r2SCAN+rVV10 predicts that free-standing TiO₂ in the rutile structure (P42/mnm, (110) slab, thickness = 3 cation layers) (bare) (remark: not checked against measurements) has an in-plane surface stress τ in the direction of the 2.95 Å cell vector (positive in tension) of 1.22 N/m, a surface stress f_⊥ (perpendicular to the 2.95 Å cell edge, positive for tension) of -0.83 N/m and an abs. shear surface stress (along the 2.95 Å cell axis) of 0.01 N/m.